First-principles data

compound	symmetry	case	functional	remark	result
C49 titanium disilicide	Cmcm, orthorhombic	-	RPBE	-	adsorption energy of H by RPBE -0.15 eV
CuSn2As3	Cmc21	(010) surface	RPBE	relaxed again to a volume 9% larger than its try's	adsorption energy of H by RPBE 0.19 eV; adsorption energy of OH by RPBE 0.74 eV; adsorption energy of H less that of OH by RPBE -0.55 eV